DFT results

Formula	Symmetry	Case	Method	Remark	Result
monoclinic zirconia	-	La substituting for Zr (LaZr), charge +2, spin 3/2, about C1 symmetry, nucleus: Zr with 7 O at 2.01 to 2.35 Å, 6.66 Å from the atom with the most spin	HSE06	a lower, rearranged state exists	quadrupole coupling eQVzz/h of ⁹¹Zr -43.7 MHz; field-gradient asymmetry η 0.16; net spin on the atom (in its Voronoi cell) -0.015 electrons; net s spin on the atom (in its PAW sphere) -0.003 electrons; net d spin on the atom (in its PAW sphere) -0.012 electrons
HfZrO4	Pc	vacancy of Hf, polar orthorhombic phase, Hf and Zr in alternate (001) planes, charge -1, spin 1/2, about C1 symmetry, nucleus: Zr with 7 O at 2.07 to 2.42 Å, 3.26 Å from the atom with the most spin	PBEsol on HSE06 geometries	the state is in doubt	quadrupole coupling eQVzz/h of ⁹¹Zr -53.9 MHz; net spin on the atom (in its Voronoi cell) -0.003 electrons